{"compound": "lithium zirconate (Li2ZrO3)", "space_group": "Fddd, no. 70", "method": "r2SCAN meta-GGA", "activation energy for electron hopping [eV]": 0.24}